* Ba2LaYPd4 (space group No. 6): r2SCAN bulk modulus B 50 GPa
* CaTiTeO6 (space group No. 149): r²SCAN+rVV10 bulk modulus B 116 GPa